First-principles data

interstitial O solute at the Σ5 symmetric tilt grain boundary with boundary plane (310) and tilt axis [001] in L1_2-structured Al3Sc, 0.95 solute atoms per nm² by GGA-PBEsol (remark: not checked against measurements) -> segregation energy from the same sort of site in bulk Al3Sc (negative if bound) (most stable site) -0.84 eV